Simulation summary

Within HSE06, orthorhombic ScVO4 (Cmcm) is found to have a minimum vertical separation between the two lowest conduction bands near the CBM (HSE06, up to 5 eV) of 0.43 eV. Within HSE06, orthorhombic Y3SbO7 (Cmcm) is found to have a minimum vertical separation between the two lowest conduction bands near the CBM (HSE06, up to 5 eV) of 1.52 eV. Within HSE06, hexagonal SrYSi4N7 (P63mc) is found to have a minimum vertical separation between the two lowest conduction bands near the CBM (HSE06, up to 5 eV) of 0.10 eV. trigonal Ba3Ga3NbSi2O14 (P321) was studied in HSE06, where its minimum vertical separation between the two lowest conduction bands near the CBM (HSE06, up to 5 eV) equals 0.11 eV. orthorhombic CaTaO2N (Pmc21) was studied in HSE06, where its minimum vertical separation between the two lowest conduction bands near the CBM (HSE06, up to 5 eV) equals 0.16 eV. Within HSE06, LaTaON2 (Fmmm) is found to have a minimum vertical separation between the two lowest conduction bands near the CBM (HSE06, up to 5 eV) of 0.16 eV. monoclinic Sn3WO6 (C2/c) was studied in HSE06, where its minimum vertical separation between the two lowest conduction bands near the CBM (HSE06, up to 5 eV) equals 0.02 eV. tetragonal Zn5In2Te8 (I-4m2) (carriers: electrons) was studied in HSE06, where its minimum vertical separation between the two lowest conduction bands near the CBM (HSE06, up to 5 eV) equals 0.02 eV. normal spinel Mg2SnO4 (Fd-3m) was studied in HSE06, where its minimum vertical separation between the two lowest conduction bands near the CBM (HSE06, up to 5 eV) equals 2.22 eV. ScGaN2 (Pna21) was studied in HSE06, where its minimum vertical separation between the two lowest conduction bands near the CBM (HSE06, up to 5 eV) equals 0.01 eV. pyrochlore Y2Ge2O7 was studied in HSE06, where its minimum vertical separation between the two lowest conduction bands near the CBM (HSE06, up to 5 eV) equals 1.52 eV. clinopyroxene CaZnGe2O6 (C2/c) was studied in HSE06, where its minimum vertical separation between the two lowest conduction bands near the CBM (HSE06, up to 5 eV) equals 2.38 eV.